Calculated properties

compound  system  method  remark  Ru 3d5/2 core-level binding energy (CLBE, Fermi-level reference, aligned to one measured peak) [eV]  Ru 3d5/2 binding energy shift relative to the substrate peak [eV]
clean (0001) surface of ruthenium  surface Ru atom (bonded to H and 9 Ru, and to Al of the adsorbate; level with the adsorbate-free surface's top heavy atom; one of 3 alike) beside intact adsorbed AlH3(NMe3), adsorbed at an areal density of 0.99/nm²  PBEsol ΔSCF on r²SCAN+rVV10 geometries  its lab check passed, but had no case like this  279.73  -0.26